Simulation summary

With PET-MAD-S 1.6 (machine-learned potential), we obtain for the neutral nitrogen interstitial in TaHfK2O6 in Fm-3m (40-atom cell, from the pure elements) a formation energy of 0.58 eV. With WC, we obtain for a neutral Ag-on-Mg antisite in KMgAgSe2 in Cmme (30-atom cell, from the pure elements) (remark: doubtful: it includes the strain energy of another functional's geometry) a formation energy of 2.94 eV. With PBEsol, we obtain for a neutral palladium vacancy in PbPdTh in F-43m (24-atom cell, from the pure elements) a formation energy of 2.02 eV. With PET-OMat-S (machine-learned potential), we obtain for a neutral cobalt vacancy in Zn4CoZr in Pmma (24-atom cell, from the pure elements) a formation energy of 0.14 eV. Calculations on a neutral Sn-on-Ti antisite in SnTiF6 in C2/c (48-atom cell, from the pure elements) with PBEsol yield a formation energy of 4.59 eV. With LDA, we obtain for a neutral Cu vacancy in La4Cu4O4SSe3 in P4mm (32-atom cell, from the pure elements) (remark: doubtful: it includes the strain energy of another functional's geometry) a formation energy of 0.26 eV. With PBEsol, we obtain for a neutral carbon vacancy (next to 3 Mo and 3 Zr) in MoTa2Zr2C5 in C2/m (30-atom cell, from the pure elements) a formation energy of -0.23 eV. With HSE06, we obtain for a neutral strontium vacancy (4-fold site) in InAg2Sr5 in Fmmm (32-atom cell, from the pure elements) (remark: doubtful: it includes the strain energy of another functional's geometry) a formation energy of 0.74 eV. Calculations on a neutral Ga vacancy (next to 4 P) in Ga4NP2Sb in Pmm2 (32-atom cell, from the pure elements) with PBEsol yield a formation energy of 2.43 eV. With SevenNet-0+D3(BJ) (machine-learned potential), we obtain for a neutral F vacancy in TeP2O6F2 in P-3 (33-atom cell, from the pure elements) a formation energy of 3.50 eV. Calculations on a neutral copper antisite on the palladium site in Al2CuPd in P4/mmm (32-atom cell, from the pure elements) with r2SCAN+SOC yield a formation energy of 1.46 eV. Calculations on a neutral titanium antisite on the aluminum site (next to 4 Al, 4 Nb and 4 Ti) in Al4RuNbTi2 in Pmmm (32-atom cell, from the pure elements) with LDA (remark: doubtful: it includes the strain energy of another functional's geometry) yield a formation energy of 0.52 eV.